| crystal | symmetry | case | theory | remark | result |
|---|---|---|---|---|---|
| inverse Heusler Fe2NiGa | - | (110) slab, 8.0 Å film | DFT-r2SCAN | - | surface energy 2.0 J/m2 |
| FrOsF6 | R-3, #148 | - | DFT-PBEsol | - | shear modulus (Hill average) 5.18 GPa; Young's modulus (Hill average) 12.88 GPa; elastic constant C11 17.03 GPa; elastic constant C12 3.04 GPa; elastic constant C13 3.05 GPa; elastic constant C33 23.98 GPa |
| Pt2Fe3Si2 | C2/m, #12 | - | AM05 | doubtful: it includes the strain energy of another functional's geometry | formation energy -0.4 eV/atom |
| MgZnSe2 | Cm, #8 | neutral Se vacancy (V_Se) (site 5 of 8), 32-atom cell, from the pure elements | DFT-r2SCAN | - | formation energy 3.9 eV |
| Sn3GeSi12 | Cm, #8 | - | DFT (LDA) | - | density of states within about 0.4 eV of the Fermi level 0.131 states/eV per atom |
| Ti2NbZn | P4/mmm, #123 | neutral Zn-on-Ti antisite defect (Zn_Ti), 32-atom cell, from the pure elements | DFT-HSE06 | doubtful: it includes the strain energy of another functional's geometry | formation energy 0.1 eV |
| RhNi4 | I4/mmm, #139 | (101) slab, 10.0 Å film | DFT-PBEsol | - | work function 4.7 eV |
| HfNb2Mo3 | P4/mmm, #123 | - | r2SCAN-L | - | density of states within about 0.4 eV of the Fermi level 1.086 states/eV per atom |
| TaCo2Ni | I-4m2 | (100) surface, 7.2 Å film | DFT-HSE06 | doubtful: it includes the strain energy of another functional's geometry | surface energy 2.6 J/m2 |
| MnS2 | - | neutral S vacancy (V_S) in a sheet, 36-atom cell | DFT-PBEsol | doubtful: the moment doesn't fit the electron count, so bands are partly filled on this k-mesh | net spin moment of the cell 32.83 μB; largest spin moment on one atom 2.664 μB |
| SrScAg2 | P4/mmm, #123 | - | DFT-r2SCAN | - | lattice constant a 3.596 Å; lattice constant c 7.482 Å |
| CaHOF | Pmn21, #31 | - | SevenNet-0 (machine-learned potential) | - | formation energy -2.7 eV/atom |